{"formula": "hexagonal Dy3CuSiS7", "sg": "P63", "xc": "DFT (r2SCAN)", "max. thickness-shear k² [%]": 15.5, "largest effective transverse piezoelectric coefficient of a clamped film [C/m²]": 1.33, "largest energy harvesting figure of merit e31,f²/ε [GPa]": 10.3}
{"formula": "kesterite-type Cu2ZnSnS4", "xc": "DFT (r2SCAN)", "max. thickness-shear k² [%]": 0.8, "largest effective transverse piezoelectric coefficient of a clamped film [C/m²]": 0.21, "largest energy harvesting figure of merit e31,f²/ε [GPa]": 0.4}
{"formula": "Zn3MnSe4", "sg": "I-42m", "xc": "r²SCAN and PBEsol+U", "max. thickness-shear k² [%]": 0.0, "largest effective transverse piezoelectric coefficient of a clamped film [C/m²]": 0.03, "largest energy harvesting figure of merit e31,f²/ε [GPa]": 0.01}
{"formula": "ScCrV2O6", "sg": "P1", "xc": "r²SCAN+U and HSE06", "max. thickness-shear k² [%]": 5.6, "largest effective transverse piezoelectric coefficient of a clamped film [C/m²]": 1.18, "largest energy harvesting figure of merit e31,f²/ε [GPa]": 10.6}
{"formula": "monoclinic Ca2Mn2Si4O11(OH)4·2H2O", "sg": "C2", "xc": "r²SCAN+U and HSE06", "max. thickness-shear k² [%]": 0.7, "largest effective transverse piezoelectric coefficient of a clamped film [C/m²]": 0.21, "largest energy harvesting figure of merit e31,f²/ε [GPa]": 0.75}
{"formula": "orthorhombic zinc beryllium selenide ZnBeSe2", "sg": "Pna21", "xc": "DFT (r2SCAN)", "max. thickness-shear k² [%]": 0.0, "largest effective transverse piezoelectric coefficient of a clamped film [C/m²]": 0.05, "largest energy harvesting figure of merit e31,f²/ε [GPa]": 0}
{"formula": "ZnInON", "sg": "Pca21", "xc": "DFT (r2SCAN)", "max. thickness-shear k² [%]": 11.2, "largest effective transverse piezoelectric coefficient of a clamped film [C/m²]": 1.39, "largest energy harvesting figure of merit e31,f²/ε [GPa]": 14.5}
{"formula": "tetragonal BaCa2SbAs", "sg": "P4mm", "xc": "r²SCAN+rVV10 and r²SCAN", "max. thickness-shear k² [%]": 9.3, "largest effective transverse piezoelectric coefficient of a clamped film [C/m²]": 0.56, "largest energy harvesting figure of merit e31,f²/ε [GPa]": 3.1}